SrY4Si4 [Pmmn] was studied in DFT-r2SCAN, where its density equals 4.09 g/cm³, its cohesive energy equals 4.86 eV/atom and its states at Fermi level equals 0.54 per eV per atom.